Computed values

Task: estimate the PET-OMat-S+D3(BJ) (machine-learned potential) result for wurtzite indium(III) nitride.
Answer: lowest optical phonon at the zone centre (negative if imaginary) 90.72 cm⁻¹